Calculated properties

compound; case; theory; remark; QB(H) [e]
substitutional H on an O site (H_O) in low-density amorphous InGaZnO4 (4.75 g/cm³); total charge 0, r(H–Ga) = 1.59 Å, r(H–Zn) = 2.02 Å, r(H···O) = 2.46 Å to the nearest O; r2SCAN meta-GGA; a learned potential made the glass; -0.43